Within r2SCAN, TiMoSi (space group Pnma) is found to have an elastic constant C$_{11}$ of 321 GPa, an elastic constant C$_{12}$ of 155 GPa, an elastic constant C$_{13}$ of 107 GPa, an elastic constant C$_{22}$ of 270 GPa, an elastic constant C$_{23}$ of 125 GPa and an elastic constant C$_{33}$ of 400 GPa.
Within r2SCAN, Sc6Rh5Ge (space group Immm) is found to have an elastic constant C$_{11}$ of 204 GPa, an elastic constant C$_{12}$ of 111 GPa, an elastic constant C$_{13}$ of 99.3 GPa, an elastic constant C$_{22}$ of 202 GPa, an elastic constant C$_{23}$ of 102 GPa and an elastic constant C$_{33}$ of 207 GPa.
Within r2SCAN, Mg$_{6}$In$_{5}$Al (space group Immm) is found to have an elastic constant C$_{11}$ of 85.5 GPa, an elastic constant C$_{12}$ of 32.2 GPa, an elastic constant C$_{13}$ of 28.7 GPa, an elastic constant C$_{22}$ of 88.5 GPa, an elastic constant C$_{23}$ of 32.2 GPa and an elastic constant C$_{33}$ of 83.1 GPa.
Ba2PdSn2 (space group C2/m) was studied in r2SCAN, where its elastic constant C$_{44}$ equals 14.7 GPa, its elastic constant C$_{55}$ equals 8.0 GPa, its elastic constant C$_{66}$ equals 13.0 GPa, its elastic constant C$_{15}$ equals 0.9 GPa, its elastic constant C$_{25}$ equals 1.1 GPa and its elastic constant C$_{35}$ equals -4.6 GPa.
Within r2SCAN, GaAlTeO$_{6}$ (space group P4$_{2}$nm) is found to have an elastic constant C$_{11}$ of 305 GPa, an elastic constant C$_{12}$ of 174 GPa, an elastic constant C$_{13}$ of 144 GPa, an elastic constant C$_{33}$ of 487 GPa, an elastic constant C$_{44}$ of 134 GPa and an elastic constant C$_{66}$ of 217 GPa.
La$_{2}$H$_{5}$ (space group I4$_{1}$/amd) was studied in r2SCAN, where its elastic constant C$_{11}$ equals 98.3 GPa, its elastic constant C$_{12}$ equals 58.1 GPa, its elastic constant C$_{13}$ equals 59.1 GPa, its elastic constant C$_{33}$ equals 106 GPa, its elastic constant C$_{44}$ equals 67.0 GPa and its elastic constant C$_{66}$ equals 66.8 GPa.
Within r2SCAN, VNi$_{4}$Ir (space group C2/m) is found to have an elastic constant C$_{46}$ of -48.8 GPa.
La4CoRu3Si4 (space group P-4m2) was studied in r2SCAN, where its elastic constant C$_{11}$ equals 181 GPa, its elastic constant C$_{12}$ equals 69.3 GPa, its elastic constant C$_{13}$ equals 34.4 GPa, its elastic constant C$_{33}$ equals 58.7 GPa, its elastic constant C$_{44}$ equals 26.1 GPa and its elastic constant C$_{66}$ equals 98.5 GPa.
U$_{4}$FeGa$_{12}$ (space group Im$\bar{3}$m) was studied in r2SCAN, where its elastic constant C$_{11}$ equals 179 GPa, its elastic constant C$_{12}$ equals 52.6 GPa and its elastic constant C$_{44}$ equals 72.2 GPa.
MgInSb (space group Pnma) was studied in r²SCAN+rVV10, where its elastic constant C$_{11}$ equals 54.4 GPa, its elastic constant C$_{12}$ equals 23.3 GPa, its elastic constant C$_{13}$ equals 30.2 GPa, its elastic constant C$_{22}$ equals 57.3 GPa, its elastic constant C$_{23}$ equals 25.7 GPa and its elastic constant C$_{33}$ equals 57.4 GPa.
Within r2SCAN, Ca$_{11}$Al$_{14}$O$_{32}$ (space group C2) is found to have an elastic constant C$_{44}$ of 49.1 GPa, an elastic constant C$_{55}$ of 54.7 GPa, an elastic constant C$_{66}$ of 49.6 GPa, an elastic constant C$_{15}$ of 2.8 GPa, an elastic constant C$_{25}$ of -0.7 GPa and an elastic constant C$_{35}$ of 0.3 GPa.
Within r2SCAN, BaCu$_{3}$S$_{3}$ (space group Pm$\bar{3}$n) is found to have an elastic constant C$_{11}$ of 99.2 GPa, an elastic constant C$_{12}$ of 66.6 GPa and an elastic constant C$_{44}$ of 9.1 GPa.
Y$_{5}$Rh$_{15}$B$_{4}$ (space group P4/mmm) was studied in r2SCAN, where its elastic constant C$_{11}$ equals 336 GPa, its elastic constant C$_{12}$ equals 107 GPa, its elastic constant C$_{13}$ equals 130 GPa, its elastic constant C$_{33}$ equals 309 GPa, its elastic constant C$_{44}$ equals 73.2 GPa and its elastic constant C$_{66}$ equals 72.6 GPa.
V$_{5}$Cr$_{4}$Ni (space group P4/mmm) was studied in r2SCAN, where its elastic constant C$_{11}$ equals 271 GPa, its elastic constant C$_{12}$ equals 77.9 GPa, its elastic constant C$_{13}$ equals 80.7 GPa, its elastic constant C$_{33}$ equals 281 GPa, its elastic constant C$_{44}$ equals 46.9 GPa and its elastic constant C$_{66}$ equals 55.9 GPa.
Within r2SCAN, HfTi5 (space group Immm) is found to have an elastic constant C$_{44}$ of 59.0 GPa, an elastic constant C$_{55}$ of 58.5 GPa and an elastic constant C$_{66}$ of 58.5 GPa.
K$_{2}$PbP$_{4}$O$_{12}$ (space group I$\bar{4}$) was studied in r2SCAN, where its elastic constant C$_{11}$ equals 61.4 GPa, its elastic constant C$_{12}$ equals 8.7 GPa, its elastic constant C$_{13}$ equals 14.0 GPa, its elastic constant C$_{33}$ equals 62.6 GPa, its elastic constant C$_{44}$ equals 19.0 GPa and its elastic constant C$_{66}$ equals 16.8 GPa.
CrFe (space group Cmme) was studied in r2SCAN, where its elastic constant C$_{11}$ equals 373 GPa, its elastic constant C$_{12}$ equals 150 GPa, its elastic constant C$_{13}$ equals 138 GPa, its elastic constant C$_{22}$ equals 364 GPa, its elastic constant C$_{23}$ equals 128 GPa and its elastic constant C$_{33}$ equals 371 GPa.
V$_{7}$O$_{13}$ (space group P1) was studied in r²SCAN+U, where its elastic constant C$_{45}$ equals 2.5 GPa, its elastic constant C$_{46}$ equals -9.4 GPa and its elastic constant C$_{56}$ equals 16.1 GPa.
Y6In5Sn (space group Immm) was studied in r2SCAN, where its elastic constant C$_{11}$ equals 100 GPa, its elastic constant C$_{12}$ equals 57.4 GPa, its elastic constant C$_{13}$ equals 25.3 GPa, its elastic constant C$_{22}$ equals 66.8 GPa, its elastic constant C$_{23}$ equals 56.6 GPa and its elastic constant C$_{33}$ equals 101 GPa.
Y$_{5}$AgS$_{4}$ (space group C2/m) was studied in r2SCAN, where its elastic constant C$_{44}$ equals 40.7 GPa, its elastic constant C$_{55}$ equals 49.6 GPa, its elastic constant C$_{66}$ equals 74.1 GPa, its elastic constant C$_{15}$ equals -11.8 GPa, its elastic constant C$_{25}$ equals -21.5 GPa and its elastic constant C$_{35}$ equals 24.7 GPa.
GaAl$_{2}$Te$_{3}$ (space group C2/m) was studied in r²SCAN+rVV10, where its elastic constant C$_{44}$ equals 11.5 GPa, its elastic constant C$_{55}$ equals 11.1 GPa, its elastic constant C$_{66}$ equals 16.3 GPa, its elastic constant C$_{15}$ equals 5.5 GPa, its elastic constant C$_{25}$ equals 5.4 GPa and its elastic constant C$_{35}$ equals 9.1 GPa.
Ti$_{3}$Ni$_{3}$PdAs$_{4}$ (space group Pm) was studied in r2SCAN, where its elastic constant C$_{46}$ equals 0.1 GPa.
CsNa$_{3}$TiO$_{4}$ (space group P$\bar{1}$) was studied in r2SCAN, where its elastic constant C$_{44}$ equals 21.4 GPa, its elastic constant C$_{55}$ equals 21.8 GPa, its elastic constant C$_{66}$ equals 26.1 GPa, its elastic constant C$_{14}$ equals 3.8 GPa, its elastic constant C$_{15}$ equals 7.5 GPa and its elastic constant C$_{16}$ equals 4.0 GPa.
Within r²SCAN+rVV10, C$_{14}$H$_{8}$N$_{2}$O$_{2}$ (space group P2$_{1}$/c) is found to have an elastic constant C$_{11}$ of 17.3 GPa, an elastic constant C$_{12}$ of 12.4 GPa, an elastic constant C$_{13}$ of 7.3 GPa, an elastic constant C$_{22}$ of 15.5 GPa, an elastic constant C$_{23}$ of 6.8 GPa and an elastic constant C$_{33}$ of 26.7 GPa.